Simulation summary

the (30-31) twin boundary in WC-type WC | PBEsol + SOC + Landauer transport (remark: the same calculation in r2SCAN missed its lab check on pure metals' clean boundaries) | RA: 16.4 fΩ m² | mean electron reflection probability: 81.9 % | ballistic Landauer conductance per unit area: 0.04998 ×10¹⁵ S/m²
HfCp2Me2 adsorbed on α-cristobalite SiO2(101) with 4.9 single silanols per nm², 0.61 intact molecules per nm² | r2SCAN+rVV10 | deformation energy of the surface: 0.13 eV | energy cost of distorting the adsorbate from its free geometry to its adsorbed geometry: 0.01 eV | interaction energy (E_int) of the distorted fragments, adsorbate and surface: -1.00 eV | Ec^nl contribution to E_ads: -0.47 eV
the gas-phase dissociative ionization e⁻ + Sb(NMe2)2 → Sb(NMe2) + NMe2⁺ + 2 e⁻ | PBE0-D3(BJ)//ωB97X-D3(BJ) (remark: not checked against measurements; a ground state's spin is unsure; the ion is taken intact, though it has a lower isomer) | Eth (thermochemical, 0 K): 10.68 eV
TS for the homogeneous vapor-phase exchange of ligands that converts AlH(CH₃)₂ and Si₂H₆ into AlH₂(CH₃) and CH₃SiH₂SiH₃, reaction path with spin multiplicity 1 | ωB97X-D3(BJ) | imaginary frequency magnitude: 375 cm-1 | additional inter-reactant Al–Si bond distance: 2.60 Å | Al-Si MBO (additional reactant–reactant bond): 0.29 | q_Hirshfeld (first reactant fragment): 0.05 e
surface decomposition of SiH₃N(CH₃)₂* to SiH₂N(CH₃)₂* + H* on the Si termination of NiSi₂(111) | harmonic transition-state theory on optB88-vdW//rev-vdW-DF2 (remark: the same calculation in rev-vdW-DF2 missed its lab check on barriers) | 200 °C forward rate constant, log10(k/s⁻¹): 8.9 | 300 °C forward rate constant, log10(k/s⁻¹): 9.4 | 400 °C forward rate constant, log10(k/s⁻¹): 9.7 | log10 of the reverse rate coefficient in s⁻¹ per surface site at 300 °C, for unit coverages of the reacting species: 6.0 | common logarithm of the reaction probability per molecule striking the surface from the gas at 300 °C: -1.0
hydrogen–vacancy complex (one H in V_O) in low-density amorphous InGaZnO₄ with ρ = 5.24 g/cm³, H bound to Zn/In at 1.85/1.86 Å, q = +1, no O closer to H than the one at 2.73 Å | r²SCAN (remark: a learned potential made the glass; this method's wavenumbers just missed their lab check) | top harmonic frequency among the H vibrations: 1350 cm-1 | Bader net charge on hydrogen: -0.41 e
initially clean NiSi(010) (Pnma setting, b the shortest axis) after adsorption of 7.1 H/nm², periodic surface cell, 1.13 nm² in area | r2SCAN+rVV10 (remark: a rebuilt layer, which a real surface needn't reach; the starting surface has a lower form) | mean net atomic charge (Bader) before modification, surface Si that gains 1 added H neighbors: 0.29 e | average Bader charge on surface Si atoms with 1 added H, after surface modification: 1.05 e | bond distance before modification, averaged over the intact back bonds to the Ni and Si neighbors of surface Si that goes on to bind 1 added H: 2.365 Å | average length of intact back bonds to Ni and Si after modification, for surface Si bonded to 1 added H: 2.344 Å
bare (0001) surface of α-Al₂O₃, surface Al atom (bonded to 3 O, and to N of the adsorbate; 0.5 Å above the adsorbate-free surface's top heavy atom) beside the adsorbed product of the step SiMe3(NMe2) → SiMe3* + NMe2*, surface coverage 0.73 nm⁻² | HSE06 ΔSCF on r2SCAN+rVV10 geometries (remark: its lab check passed, but had no case like this; the product may have lower forms) | XPS chemical shift of Al 2p3/2 from the substrate component: -1.55 eV
intermetallic Li₂AgSn (No. 216), r2SCAN-optimized geometry | r²SCAN | areal ballistic conductance for transport normal to the (001) plane: 0.613 ×10¹⁵ S/m² | areal ballistic conductance for transport normal to the (110) plane: 0.611 ×10¹⁵ S/m² | areal ballistic conductance for transport normal to the (111) plane: 0.625 ×10¹⁵ S/m²
Ir (No. 225), interstitial-substitutional N-O pair, with O replacing Ir and displaced from the ideal lattice site,, 108-atom host supercell, solutes separated by 2.27 Å, no host atom adjacent to both, 3 iridium atoms around N and 3 around O | PBEsol on rescaled r2SCAN geometries (remark: not checked against measurements; may include binding to the vacancy beside O; the interaction reaches far, so further shells and periodic images may matter) | binding energy Eb (positive values indicate an attractive interaction): 0.854 eV
intermetallic CuAl (No. 12), chemical (antisite) disorder, long-range order parameter S = 0.76, with 1 fully ordered and 0 fully disordered | r2SCAN on PBEsol geometries | rough proportion of the projected density of states (PDOS) at the Fermi energy due to aluminum: 27 % | rough proportion of the projected density of states (PDOS) at the Fermi energy due to copper: 73 %
lanthanum palladium silicide (La₃Pd₄Si₄) (No. 71), crystal structure from r²SCAN, cell edges a, b, c in order of increasing length | r²SCAN | areal ballistic conductance for transport normal to the (111) plane: 0.488 ×10¹⁵ S/m²
cyclo[CH₂CHCHCHCHCH]* decomposition to C₆H₆* and adsorbed atomic hydrogen on the (111) surface of copper | rev-vdW-DF2 (remark: not checked against measurements) | reaction energy for separately adsorbed reactants and products: -0.51 eV
reaction iPr-amd* + O* → CH3CH(CH2)NC(CH3)NCH(CH3)CH3* + OH* on Co(0001), iPr-amd: N,N'-diisopropylacetamidinate | harmonic transition-state theory on RPBE//rev-vdW-DF2 | log10 k_fwd (s⁻¹ per site, unit coverages) at 200 °C: -6.7 | log10 k_fwd (s⁻¹ per site, unit coverages) at 300 °C: -3.4 | log10 k_fwd (s⁻¹ per site, unit coverages) at 400 °C: -1.1 | log10 of the reverse rate coefficient in s⁻¹ per surface site at 300 °C, for unit coverages of the reacting species: 2.0
gaseous B(SiH3), name: (silyl)boron | binary-encounter-Bethe (BEB) theory on Hartree-Fock orbitals with an ωB97M-V threshold (remark: not checked against measurements; a structure keeps a stray imaginary mode) | electron-impact ionization rate constant (Maxwellian EEDF, Te = 2 eV): 4.6e-16 m³/s | electron-impact ionization rate constant (Maxwellian EEDF, Te = 3 eV): 2.8e-15 m³/s | electron-impact ionization rate constant (Maxwellian EEDF, Te = 5 eV): 1.4e-14 m³/s | electron-impact ionization rate constant (Maxwellian EEDF, Te = 10 eV): 6.1e-14 m³/s
amorphous InGaZnO_x (In/Ga/Zn molar ratio 4/2/3), Zn atom (bonded to 4 O at 1.92 to 2.06 Å), quenched structure 5, no defects | LAK on r2SCAN geometries (remark: such values missed their lab check; a learned potential made the glass) | ⁶⁷Zn quadrupolar coupling constant C_Q: 21.2 MHz
Σ59 (553)[1-10] symmetric tilt grain boundary in rock-salt MgO | r²SCAN (remark: not checked against measurements) | specific grain boundary energy: 2.402 J m-2 | ΔV/A: 0.52 Å
BuPO3H2 adsorbed on hydroxylated monoclinic ZrO2(-111), with 4.5 bridging OH per nm², coverage 0.75 per nm², intact | r2SCAN+rVV10 (remark: at best metastable, as a reacted form is lower in r2SCAN+rVV10) | deformation energy of the surface: 0.59 eV | energy cost of distorting the adsorbate from its free geometry to its adsorbed geometry: 0.56 eV | interaction energy (E_int) of the distorted fragments, adsorbate and surface: -3.40 eV | Ec^nl contribution to E_ads: -0.41 eV
the reaction Rh(acac)(cod)* → Rh(cod)* + acac* on Rh(111) precovered with 3.8 NH per nm², 1.57 nm² cell, acac: acetylacetonate, cod: 1,5-cyclooctadiene | r2SCAN+rVV10//rev-vdW-DF2 (remark: the same calculation in rev-vdW-DF2 missed its lab check on clean surfaces' barriers; any barrier to entering the layer is left out; DFT didn't follow the whole path; the slab's lower magnetic state isn't used) | transition-state energy referenced to the vapour-phase reactant: -2.18 eV
CH₂CCHC/CoSi₂(110) with mixed Co/Si termination | RPBE//rev-vdW-DF2 (remark: the same calculation in rev-vdW-DF2 missed its lab check) | ΔEf [CH₄(g)/H₂(g) reference]: 6.01 eV
BN (No. 216), oxygen-for-nitrogen substitution (O_N), net charge +1 per defect, number density 1 x 10^20/cm^3, scattering by free charge carriers excluded | PBEsol (partly with r2SCAN force constants) + T-matrix and Boltzmann transport (remark: the same calculation in r2SCAN missed its lab check on dopants that give free carriers; the defect's scattering is probably a little low) | suppression of the phonon thermal conductivity at room temperature: 18 % | defect-induced thermal resistivity at room temperature: 0.26 m K/kW
potassium nickel arsenide (K₂Ni₁₂As₇) (No. 174), r2SCAN-optimized geometry | r²SCAN | average Fermi velocity: 2.65 ×10⁵ m/s
amorphous HfO₂ with 6.7 OH per 100 Å² of surface, reaction HfCp(OMe)3 → Hf(C5H5)(OMe)2* + OMe* (HfCp(OMe)3 = (cyclopentadienyl)trimethoxohafnium), supercell area 1.19 nm², p_gas = 10 Pa | transition-state theory on ωB97M-V//r2SCAN+rVV10 (remark: r2SCAN+rVV10 missed its lab check on sticking probabilities; a lower path may exist; one patch of a glass that a learned potential made; with estimated vibrations) | log10 k_fwd (k_fwd in s⁻¹, adsorbed reactant) at 250 °C: 0.8
gas-phase dissociative electron attachment e⁻ + InMe(NEt2) → In(NEt2) + CH3⁻ | PBE0-D3(BJ)//ωB97X-D3(BJ) (remark: not checked against measurements) | Eth (thermochemical, 0 K): 0.84 eV
Nb grown pseudomorphically on Pd(110) | RPBE (remark: the same calculation in r2SCAN+rVV10 missed its lab check on wetting; the program warned about an electronic state; the slab's magnetism may be an artefact) | wetting energy per atom for monolayer 1 (relative to unstrained bulk metal, negative if wetting is favorable): 0.03 eV | Δγ = (EML/sub − E_sub − N E_bulk)/A: 0.05 J m-2 | −E_ads per atom for the first monolayer, relative to free atoms (positive = bound): 6.35 eV | energy per film atom to move the first monolayer from on top of the substrate to just below its top layer: -1.13 eV
gaseous NiCl2(SMe2) | PBE0-D3(BJ) | permanent electric dipole moment: 5.73 D | highest occupied molecular orbital eigenvalue, ε_HOMO: -7.52 eV | theoretical HOMO/LUMO gap, ΔEH-L: 4.23 eV | E_ZPVE: 209.9 kJ mol⁻¹ | standard entropy S° at 298 K: 435 J/(mol K) | harmonic IR peak position of the most intense band: 451 cm-1
SiO₂/Si₀.₅Ge₀.₅(001) interface with the Si₀.₅Ge₀.₅ strained to Si, Si dangling bond (backed by two Si and one Ge, a model of the Pb1 centre) near the interface, 1.0 Å into the Si0.5Ge0.5 from interface 1, total charge +1, reaction: Si-H → bare Si + H in a nearby bond | r²SCAN (remark: one path at one site in one model; the same calculation in HSE06 missed its lab check) | backward barrier: 0.60 eV
β-Ga2O3 (C2/m), Ge on Ga's site next to a vacancy of Ga, charge -1, spin 1/2, on the Ga site with 4 O at a mean 1.84 Å and the Ga site with 4 O at a mean 1.84 Å, about Cs symmetry, nucleus: O with 4 Ga at 1.87 to 2.12 Å, 2.56 Å from the atom with the most spin, mean of 2 alike | r2SCAN on HSE06 geometries (remark: this charge is never the stable one) | CQ(¹⁷O): -2.25 MHz | spin-up minus spin-down electron count in the atom's Voronoi cell: 0.046 electrons
clean Al(111), C atom (bonded to H, N and C; one of 2 alike) of intact adsorbed pyridine, surface coverage 0.91 nm⁻² | r2SCAN ΔSCF on r2SCAN+rVV10 geometries (remark: its lab check passed, but had no case like this) | C 1s binding energy (referenced to the Fermi level, calibrated to one measured line): 285.38 eV
amorphous InGaZnO_x (In/Ga/Zn molar ratio 2/3/1), O atom (bonded to 2 Ga and 1 Zn; 2.67 Å from the defect) at an O vacancy holding one H (charge -1; as H on metal; the missing O was bonded to 1 In and 2 Ga; nearest metals Ga at 1.8 Å, Ga at 1.8 Å, In at 2.1 Å, Ga at 3.6 Å and Ga at 3.6 Å) | HSE06 on r2SCAN geometries (remark: such values missed their lab check; a learned potential made the glass; it may ionize in a larger cell; metals trap two of the electrons, and in HSE06 such forms are almost never as stable as charge +1) | ¹⁷O QCC (C_Q): 5.96 MHz
SiMe3Cl adsorbed on hydroxylated anatase TiO2(001), with 4.7 terminal OH per nm², 0.78 intact molecules per nm² | RPBE-D3//r2SCAN+rVV10 (remark: not checked against measurements; the real surface's reconstruction is left out) | adsorption energy E_ads (negative = exothermic): -0.70 eV
C₂H₂/RhAl(110) with mixed Al/Rh termination | detailed balance with unit sticking on RPBE//rev-vdW-DF2 (remark: the same calculation in rev-vdW-DF2 missed its lab check on binding energies) | log10 of the desorption rate constant in s⁻¹ at 200 °C: -0.5 | log10 of the desorption rate constant in s⁻¹ at 300 °C: 2.5 | log10 of the desorption rate constant in s⁻¹ at 400 °C: 4.7